- (100)-oriented Rh8Ru surface (I4/mmm), film 4.0 angstroms in thickness: PBEsol WF 4.5 eV
- ZrRh5Al4 (P4/mmm), (101) surface, 8.7 Å film: vdW-DF3-opt1 WF 4.1 eV
- Nb2W3Mo4 (P-3m1), (11-20) surface, 6.7 Å film: PBEsol WF 4.8 eV
- (001)-oriented MoMg3N3 surface (Cmcm), film 6.7 angstroms in thickness: r2SCAN WF 3.4 eV
- Ba2LaRhO6 (Fm-3m), (110) surface, 9.0 Å film: r2SCAN WF 4.1 eV
- (100)-oriented Y2Sb surface (I4/mmm), film 8.7 angstroms in thickness: r²SCAN+D3(BJ)-ATM+SOC WF 3.2 eV
- CoBaSi2, (100)-oriented film, thickness t ≈ 10 Å (ordered-cell indices), Ca substitution at the outermost Ba sites: AM05 WF 3.4 eV
- Zn4Au2Zr3, (001)-oriented film, approximately 14 Å in thickness, {10-11}-oriented with respect to the parent hexagonal axes: HSE06 WF 4.2 eV
- (001)-oriented fcc Ni surface, film 12.1 angstroms in thickness: PBEsol WF 5.1 eV [measured: work function = 5.22 eV ((001) face)]
- LaNiSi2, (11-20) film, about 8 Å thick (on the ordered crystal's own axes): PBEsol WF 3.7 eV
- (100)-oriented Al8Mo3 surface (C2/m), film 9.0 angstroms in thickness: HSE06 WF 4.0 eV
- (10-10)-oriented Hf2N surface (P-3m1), film 13.9 angstroms in thickness: r2SCAN WF 3.7 eV